First-principles data

Q: What does ωB97M-V//ωB97X-D3(BJ) give for gaseous GaHMeCl (name: chlorohydrido(methyl)gallium)?
A: The energy change of the cation on relaxation from the neutral geometry is -0.66 eV.